Calculated properties

## RhSbSe in P213, no. 198
AMSET without the carriers' screening of phonons (r2SCAN's bands fitted to HSE06's, with spin-orbit coupling) results
hole mobility at 600 K (AMSET): 139 cm²/Vs
thermoelectric power from AMSET for 10¹⁹ holes/cm³ at 600 K: 431 μV K⁻¹
second-best-axis μ_p at 600 K computed with AMSET: 139 cm²/Vs
intrinsic hole–polar-phonon scattering rate at 600 K: 28.2 per ps
fraction of hole scattering due to polar phonons in the pure crystal at 600 K: 88 %
AMSET-predicted p-type electrical conductivity at a carrier density of 10¹⁹ cm⁻³ and T = 600 K: 180 S/cm

## RbInTe2 in I4/mcm, no. 140
Boltzmann equation in r2SCAN results
relative coherence contribution to the lattice thermal conductivity at 300 K (BTE, r2SCAN): 5.87 %
ratio of maximum to minimum directional lattice thermal conductivity at 300 K from the Boltzmann transport equation with the r2SCAN functional: 3.01
r2SCAN BTE phonon thermal conductivity κ_ph in the direction of poorest heat conduction at 300 K: 0.69 W m⁻¹ K⁻¹
mean ratio of phonon line width to phonon frequency at 300 K (DFT-BTE, r2SCAN): 2.43 %
isotropic average of the lattice thermal conductivity at 300 K at the r2SCAN level: 1.16 W m⁻¹ K⁻¹

## Ba3IrO6 in C2/m, no. 12
HSE06, on the structure from r2SCAN, of the electrons alone, at long wavelengths results
birefringence Δn: 0.059
refractive index: 2.185

## CsPt2S3 in R-3m, no. 166
r²SCAN results
LTC in the direction of easiest heat flow at 300 K from the phonon Boltzmann equation at the r2SCAN level: 3.74 W m⁻¹ K⁻¹

## NdPdCl in P-3m1, no. 164
HSE results
remark: 4f levels left out
calculated E_gap: 1.0 eV

## MgCd2Se3 (010) surface in Imm2, no. 44
r²SCAN results
E_vac − E_VBM: 6.3 eV

## chalcopyrite LiAlTe2
r2SCAN with independent particles and HSE06's gap, at 589 nm results
Δn at 589 nm (for hν < direct E_g): 0.025
n at 589 nm (for ħω < direct E_g): 2.56

## Cu2HgIn2S5 in Cm, no. 8
HSE results
calculated E_gap: 0.8 eV